Compound	Symmetry	Case	Method	Remark	Effective Arrhenius activation energy at 300 °C for vacancy-mechanism diffusion along [010] via V_Ca, vacancy formation included [eV]
CaSi	No. 63	Ca-rich by 0.2 at.%	PBEsol + dilute-defect thermodynamics	the same calculation in r2SCAN missed its lab check on diffusion in compounds	4.11